[HSE06@PBE] Sn2PF [Pmn2_1]: calculated band gap = 0.8 eV
[LDA+U] SrTaSbO6 [F-43m], fixed CaTaSbO6 cell: calculated band gap = 3.4 eV
[PBEsol0] ordered Sc0.5Al0.5N [P4/mmm]: calculated band gap = 2.5 eV
[WC] Ru5Co [P-3m1]: calculated band gap = 0.0 eV